First-principles data

compound & symmetry & case & theory & result & observed \\
\hline
gallium nitride (GaN) & - & (10-10)-oriented surface, t_film = 8.4 Å & revPBE & E_vac − E_VBM 5.40 eV & GaN (P63mc): ionisation energy = 7.5 eV (p-type; sum of electron affinity and band gap) \\
PbGe2SeTe2 & P3m1, No. 156 & neutral antisite germanium on the lead sublattice, 24-atom host supercell, chemical potentials taken from the elemental phases & DFT-PBEsol & E_form 0.52 eV & - \\